We ran r²SCAN on Cu at the [001] Σ13 (510) symmetric tilt grain boundary in bcc Mo (substituting on the most open Mo site, one solute atom per 0.76 nm²) (remark: this method missed its lab check) and found that its solute binding energy relative to a substitutional site in bulk Mo, negative if bound is -0.18 eV. When a Zn atom (neighbours O at 1.95, 1.98, 2.01 and 2.26 Å; nearest metal Zn at 2.83 Å; 2.08 Å from the defect) at an O vacancy (charge +1; the missing O was bonded to 2 In and 2 Zn; nearest metals In at 2.0 Å, Zn at 2.1 Å, In at 2.5 Å, Zn at 2.6 Å and Zn at 3.4 Å) in amorphous In-Zn oxide (In:Zn = 1:5) is calculated with r²SCAN (remark: not checked against measurements; a learned potential made the glass; it may ionize in a larger cell; the isotropic part lacks core polarization; this form is never the stable one in HSE06), the ⁶⁷Zn Fermi contact coupling constant is 15.1 MHz, the smallest-magnitude ⁶⁷Zn A-tensor principal component is 13.6 MHz, the principal ⁶⁷Zn hyperfine coupling constant of intermediate magnitude is 14.6 MHz and the ⁶⁷Zn hyperfine tensor eigenvalue of greatest magnitude is 17.1 MHz. When single Au atom on freestanding pristine monolayer 1H-WSe$_{2}$ is calculated with HSE06+rVV10 on r2SCAN+rVV10 geometries (remark: not checked against measurements), the activation energy for penetration of the sheet from the site where it lands is 4.18 eV. We ran transition-state theory on r2SCAN+rVV10 on trichloro(cyclopentadienyl)hafnium adsorbed on a full inhibitor layer of acetylacetone (enol) (bound by Hacac → C5H7O2* + ½ H2; 2.7 per nm²) on clean tungsten (110) surface (1.48 nm² cell) (remark: not checked against measurements; with estimated vibrations) and found that its log10 of the rate coefficient for molecular desorption in s⁻¹ at 150 °C is 12.3. When the band of the bend of NH bonded to Al and Si (mixed with the Al-N stretch of NH bonded to Al and Si; symmetric Si-C stretch of CH3 bonded to Si; the lower in wavenumber of 2 such; one mode per cell) at the reacting site after the step N-H* + SiMe3(NMe2) → N-SiMe3* + HNMe2 on AlN(10-10), with one NH2 on each top Al and one H on each top N (0.9 nm² cell) is calculated with PBEsol (remark: the product may have lower forms; less sure, as it couples to atoms that were held), the harmonic frequency is 535 cm-1. We ran transition-state theory on rev-vdW-DF2//r2SCAN+rVV10 on the reaction N-H* + AlMe2(OiPr) → N-AlMe(OiPr)* + CH4 (first ligand exchange) on β-Si$_{3}$N$_{4}$(0001) with mixed NH$_{2}$ (6.0 per nm²) and NH (6.0 per nm²) termination (1.50 nm² cell) (remark: r2SCAN+rVV10 missed its lab check on barriers) and found that its base-10 logarithm of the rate constant (s⁻¹) at 100 °C, with the adsorbed state as the initial state is -3.3, its base-10 logarithm of the rate constant (s⁻¹) at 200 °C, with the adsorbed state as the initial state is 0.1, its base-10 logarithm of the rate constant (s⁻¹) at 300 °C, with the adsorbed state as the initial state is 2.4 and its base-10 logarithm of the rate constant (s⁻¹) at 400 °C, with the adsorbed state as the initial state is 3.9. We ran r2SCAN on r2SCAN+rVV10 geometries on a surface Si atom (bonded to H and 2 Si, and to C of the adsorbate; 1.4 Å below the adsorbate-free surface's top heavy atom) beside reacted acetylacetone (enol) (inserted into a surface Si-Si bond) on OH/H-terminated Si(100)-(2×1) (one of each per dimer, all OH on the same side of the dimer row) (coverage 0.85 per nm²) (remark: other products may be lower) and found that its Bader charge on Si in the ground state is 1.26 e and its Q$_{Bader}$ of Si (final state, incl. core-hole charge) is -0.07 e. We ran harmonic transition-state theory on r2SCAN+rVV10//rev-vdW-DF2 on the reaction Mo((CH3)3CN)2* → Mo((CH3)3CN)* + (CH3)3CN* on Si-terminated Mo3Si(110) (remark: the same calculation in rev-vdW-DF2 missed its lab check on barriers) and found that its log10 k$_{f}$(200 °C) in s⁻¹ is -0.9, its log10 k$_{f}$(300 °C) in s⁻¹ is 1.4, its log10 k$_{f}$(400 °C) in s⁻¹ is 3.0 and its log10 of the reverse rate constant in s⁻¹ at 300 °C, per site at unit coverages is 3.8. When the reactant complex of the gas-phase oxidative addition CuCl + SiH2Cl2 → CuH(SiHCl2)Cl (singlet) is calculated with ωB97X-D3(BJ), the silicon–hydrogen distance for the bond that the reaction cleaves is 1.47 angstrom, the Mayer bond order (MBO) of the Si–H bond cleaved during the reaction is 0.95, the Cu-Si bond distance (bond that forms during the reaction) is 2.86 angstrom, the Mayer bond order of the Cu–Si bond formed in the reaction is 0.11, the Cu-H bond distance (bond that forms during the reaction) is 3.01 angstrom and the Mayer bond order of the Cu–H bond formed in the reaction is 0.00. When a metal with a share of the trapped electrons at an O vacancy (charge 0) in non-crystalline In–Ga–Zn oxide with [In]:[Ga]:[Zn] = 2:1:2 is calculated with LAK ΔSCF on r2SCAN geometries (remark: not checked against measurements; a learned potential made the glass; some sites may ionize in a larger cell), the site-averaged Ga 2p CLS (11 Ga sites, site BE minus mean Ga BE in the defect-free film) is -0.27 eV, the minimum Ga 2p core-level shift (CLS) across 11 Ga sites, referenced to the mean Ga binding energy in the defect-free film is -0.96 eV, the Ga 2p BE shift vs. the defect-free film's Ga mean (highest of 11 sites occupied by Ga) is 0.13 eV, the 1σ scatter in ΔE$_{B}$(Ga 2p) over 11 sites where the atom is Ga is 0.30 eV, the ΔE$_{B}$(Ga 2p) relative to the Ga average in the defect-free film (mean of the 8 sites coordinated to 3 O) is -0.32 eV and the ΔE$_{B}$(Ga 2p) relative to the Ga average in the defect-free film (mean of the 3 sites coordinated to 4 O) is -0.16 eV. When the gas-phase ion-pair formation e⁻ + Sn(OtBu)2 → Sn(OtBu)⁺ + OtBu⁻ + e⁻ is calculated with r2SCAN-D4//ωB97X-D3(BJ) (remark: not checked against measurements), the E$_{th}$ (thermochemical, 0 K) is 7.99 eV. When an O atom (bonded to 2 In and 1 Zn at 1.94 to 2.10 Å) in amorphous In-Ga-Zn oxide (In:Ga:Zn = 5:1:3) (defect-free, quenched sample 3) is calculated with r²SCAN (remark: such values missed their lab check; a learned potential made the glass), the ¹⁷O quadrupolar coupling constant C_Q is 5.34 MHz and the asymmetry η$_{Q}$ of the quadrupole coupling tensor is 0.80. When the gas-phase dissociation Ru(chd)(CO)3⁺ → Ru(CO)3⁺ + chd (chd: 1,3-cyclohexadiene) is calculated with ωB97M-V//ωB97X-D3(BJ) (remark: not checked against measurements), the D(0 K) is 2.58 eV. When a free-standing (001) slab of tetragonal (P42/nmc) ZrO$_{2}$ with 6 cation layers (indexed on a 3.6 × 3.6 × 5.2 Å cell, with 2 × (O added as a peroxide) on each face per 26 Å² cell) is calculated with r2SCAN+rVV10 (remark: not checked against measurements), the deviation of the cation interplanar spacing d_1,2 from its bulk value (planes indexed from the surface, averaged over the two film surfaces) is -1.7 %, the deviation of the cation interplanar spacing d_2,3 from its bulk value (planes indexed from the surface, averaged over the two film surfaces) is 0.1 % and the deviation of the cation interplanar spacing d_3,4 from its bulk value (planes indexed from the surface, averaged over the two film surfaces) is 0.0 %. We ran r²SCAN on B-substituted wurtzite Al$_{0.75}$Sc$_{0.25}$N (8.33% cation-site substitution) ((0001) film at -2% biaxial strain, one quasi-random Al32Sc12B4N48 cell) (remark: the same calculation in HSE06 missed its lab check) and found that its computed band gap (counting any defect levels) is 2.76 eV. We ran r2SCAN ΔSCF on r2SCAN+rVV10 geometries on a surface O atom (bonded to H and 2 Al, and to Hf of the adsorbate; donating 2 H bonds to O; level with the adsorbate-free surface's top heavy atom; one of 3 alike) beside intact adsorbed HfF4 on α-Al$_{2}$O$_{3}$ (0001) (hydroxylated, bridging OH: 15.3 nm⁻²) (coverage 0.73 per nm²) (remark: its lab check passed, but had no case like this) and found that its O 1s BE (vs. E$_{vac}$ of the adsorbate-free surface, one-point calibration to experiment) is 535.95 eV, its ΔE$_{B}$(O 1s) relative to the substrate line is 1.71 eV, its O 1s CLS in the initial-state approximation, relative to the substrate peak is 1.10 eV and its screening component of the substrate-referenced oxygen 1s binding-energy shift is 0.61 eV. We ran r²SCAN on interstitial O in amorphous In-Ga-Zn oxide (In:Ga:Zn = 2:3:1) (at a site where it rests at charge 0 as a peroxide ion, with O bonded to In at 2.10 Å, In at 2.13 Å, and O bonded to Ga at 1.91 Å, In at 2.33 Å) (remark: a learned potential made the glass; not checked against measurements, and a related check on crystals missed; one site in one model) and found that its E(0/-2) - E$_{VBM}$ is 0.70 eV. When the reaction Ni(tmeda)Cl2* + H* → Ni(tmeda)Cl* + HCl* on Ni-terminated δ-Ni2Si(100) (axes b < a < c) (tmeda: tetramethylethylenediamine) is calculated with r2SCAN+rVV10//rev-vdW-DF2 (remark: this method puts whole depositions too far uphill), the ΔE$_{rxn}$ (species adsorbed separately) is -0.28 eV. We ran DD-RSH-CAM on aluminum substituting for silicon (AlSi) in ordered Ge$_{0.25}$Si$_{0.75}$ [P$\bar{4}$m2] (an ordered alloy, on the 2g site with 2 Si + 2 Ge neighbours at a mean 2.38 Å) (remark: this method missed its lab check) and found that its highest stable charge state is 0.00 e and its lower limit of the stable charge states is -1 e. We ran HSE06 on interstitial aluminum (Al$_{i}$) diffusion in 4H-SiC (path: the lowest for long-range travel within one plane, charge +1) (remark: not checked against measurements) and found that its diffusion energy barrier is 1.29 eV. We ran PBEsol on monoclinic ZrO$_{2}$ (P21/c) with 3.12% of its metal sites occupied by Si and 3.12% of its O sites empty, the vacancies being uncompensated (stress-free, one quasi-random Zr31SiO62 cell) (remark: not checked against measurements) and found that its energy relative to the polar orthorhombic Pca2_1 phase is -46.3 meV per formula unit. We ran RPBE//rev-vdW-DF2 on the reaction CO2* → CO* + O* on Ru(0001) precovered with 5.9 O per nm² (1.02 nm² cell) (remark: the barrier may be too high, as the path starts above the reactants' lowest state; the reactant is unbound in this method, so this means little) and found that its E$_{TS}$ − E$_{IS}$, with the adsorbed reactant as initial state is 1.18 eV. When SiBrI_ads → SiBr_ads + I_ads on silicon-terminated tetragonal WSi$_{2}$(112) is calculated with optB88-vdW//rev-vdW-DF2 (remark: the same calculation in rev-vdW-DF2 missed its lab check; the saddle is mainly another motion than the bond's breaking), the E$_{TS}$ − E$_{IS}$, with the adsorbed reactant as initial state is 0.08 eV. When an In atom (bonded to 6 O at 2.13 to 2.24 Å) in non-crystalline In–Ga–Zn oxide with [In]:[Ga]:[Zn] = 2:2:1 (defect-free, quenched sample 3) is calculated with r2SCAN with semicore states (remark: such values missed their lab check, which had only other elements; a learned potential made the glass; the sign means little, as η is near 1), the ¹¹⁵In quadrupolar coupling constant C_Q is 155 MHz. When titanium substituting for hafnium paired with a hydrogen interstitial defect (Ti$_{Hf}$–H$_{i}$) in ordered Hf$_{0.5}$Zr$_{0.5}$O$_{2}$ [Pc] (an ordered alloy, in its lowest form at each charge) is calculated with DD-r2SCAN (remark: the supercell may bias an open shell's anisotropy; not checked against measurements), the lowest eigenvalue of the elastic dipole tensor in charge state 0 (positive for lattice expansion) is -3.6 eV, the median of the three elastic dipole tensor eigenvalues for the defect with charge 0 (positive when the crystal tends to expand) is -0.3 eV and the largest principal value of the elastic dipole tensor in charge state 0 (positive for lattice expansion) is 2.4 eV. We ran PBEsol on polar orthorhombic (Pca21) Hf0.5Zr0.5O2 with Sc on 6.25% of the cation sites and compensating vacancies on 1.56% of the O sites (clamped to the polar phase's (001) plane at 0% biaxial strain, in its own lowest orientation, one quasi-random Hf15Zr15Sc2O63 cell) (remark: not checked against measurements) and found that its minimum pseudocubic lattice parameter is 5.034 angstrom, its intermediate pseudocubic lattice parameter is 5.066 angstrom and its longest pseudocubic lattice constant is 5.233 angstrom. We ran binary-encounter-Bethe (BEB) theory on Hartree-Fock orbitals with an ωB97M-V threshold on gaseous Si(vinyl)4 (name: tetravinylsilane) (remark: not checked against measurements) and found that its total electron ionization cross section at 10 eV is 0.0539 Å², its total electron ionization cross section at 12 eV is 1.15 Å², its total electron ionization cross section at 15 eV is 3.65 Å², its total electron ionization cross section at 20 eV is 8.34 Å², its total electron ionization cross section at 30 eV is 15.4 Å² and its total electron ionization cross section at 50 eV is 21.2 Å². When a nickel interstitial defect (Ni$_{i}$) in wurtzite GaN [P6$_{3}$mc] (net spin 2 μB at charge +2 and 1 μB at charge +1) is calculated with HSE06 (remark: such energies were too low in their lab check), the vertical PL energy, conduction band electron captured by the defect at q = +2 is 1.06 eV, the E$_{abs}$ for electron photoemission to the conduction band from q = +1 (vertical) is 2.93 eV, the vertical optical emission energy, defect to valence band, charge +1 before capture is 0.28 eV and the Franck-Condon photoionization energy for hole release from charge +2 is 2.15 eV. When osmium substituting for hafnium (OsHf) in monoclinic HfO$_{2}$ [P2$_{1}$/c] (in its lowest form at each charge) is calculated with HSE06 (remark: the supercell may bias an open shell's anisotropy; not checked against measurements), the min eig(P$_{ij}$), elastic dipole tensor, q = -1, E$_{F}$ − E$_{VBM}$ = 0 (positive for expansion) is -5.2 eV, the middle principal elastic dipole moment at charge -1, Fermi level at VBM (sign convention: positive expands the crystal) is -0.2 eV and the largest principal elastic dipole component, q = -1, Fermi level referenced to and set at the VBM (positive sign for lattice dilation) is 4.4 eV. We ran HSE06 on r2SCAN geometries on an O atom (neighbours Ga at 1.87 Å (which has 4 O), Zn at 1.92 Å (3 O), Ga at 2.08 Å (5 O), Zn at 2.36 Å (4 O); 3.15 Å from the defect) at an O vacancy holding one H (charge 0; as H on metal; the missing O was bonded to 2 Ga and 1 Zn; nearest metals Ga at 1.7 Å, Ga at 2.0 Å, Zn at 2.2 Å, Ga at 3.3 Å and Ga at 3.3 Å) in non-crystalline In–Ga–Zn oxide with [In]:[Ga]:[Zn] = 1:4:1 (remark: not checked against measurements; a learned potential made the glass; it may ionize in a larger cell; this form is never the stable one in HSE06) and found that its A$_{iso}$(¹⁷O) is -76.0 MHz, its oxygen-17 principal hyperfine parameter A of smallest magnitude is -67.3 MHz, its principal value of A(¹⁷O) with the second-largest magnitude is -67.7 MHz and its principal value of A(¹⁷O) with the largest magnitude is -93.1 MHz. When an O atom (bonded to 1 Ga and 2 Zn; 3.40 Å from the defect) at an O vacancy holding one H (charge -1; as H on metal; the missing O was bonded to 1 In and 2 Ga; nearest metals Ga at 1.6 Å, Ga at 1.8 Å, In at 2.3 Å, Zn at 3.2 Å and Zn at 3.2 Å) in low-density a-InGaZnO$_{4}$ model with ρ = 4.75 g·cm⁻³ is calculated with HSE06 on r2SCAN geometries (remark: such values missed their lab check; a learned potential made the glass; metals trap two of the electrons, and in HSE06 such forms are almost never as stable as charge +1), the ¹⁷O quadrupolar coupling constant C_Q is 5.15 MHz. We ran a collision-limit estimate on PBE0-D3(BJ) on the gas-phase reaction Ru(CO)4(N2) → Ru(CO)4 + N2 (remark: not checked against measurements; at the collision or kT/h limit) and found that its upper limit of log10 k∞ (k∞ in s⁻¹) at 200 °C is 13.0.